First-principles data

Task: estimate the DFT-r2SCAN result for the (11-20) surface of BaAgZn2 [R-3m] (4.5 Å film).
Answer: N(E) within ~0.2 eV of EF 0.680 states/eV per atom

Q: What does r2SCAN+rVV10 give for a free-standing 2D crystal of rhombohedral InSbGeTe4 [R3m, no. 160] (1 ML)?
A: The cleavage energy is 0.33 J m-2.

Q: What does PBEsol+D3(BJ)-ATM give for the (1 0 0) surface plane of tetragonal U2SbN2 [I4/mmm, no. 139] (film thickness 3.8 Å)?
A: The net magnetic moment μ is 0.60 μB per atom.

Task: estimate the HSE12+SOC result for the (010) surface of HfTa2MoC4 [C2/m] (4.7 Å film) (remark: doubtful: it includes the strain energy of another functional's geometry).
Answer: surface energy per unit area 3.63 J m-2

Q: What does r2SCAN+SOC give for Ta replacing Sc (TaSc) in tetragonal Pd8Sc2Te [P4/mmm, no. 123] (1/6 substitution)?
A: The N(E) within ~0.4 eV of EF is 0.275 states/eV per atom.

Q: What does vdW-DF2 give for tetragonal Sn8Ni4PtPd3 [I4mm, no. 107]?
A: The volume per atom is 21.5 Å3/atom.

Task: estimate the MACE-MPA-0 (machine-learned potential) result for ZrW4Mo5 [P4/mmm].
Answer: volume per atom 16.4 Å3/atom

Task: estimate the optB86b-vdW result for the (0 1 0) surface plane of orthorhombic PtBa2Si [Amm2, no. 38] (film thickness 10.1 Å).
Answer: workfunction 2.78 eV